[N12] triclinic PVS₄ (P1̄), neutral vanadium vacancy (Vac(V)), relative to the pure elements, supercell of 36 atoms (remark: doubtful: it includes the strain energy of another functional's geometry): formation enthalpy = 4.89 eV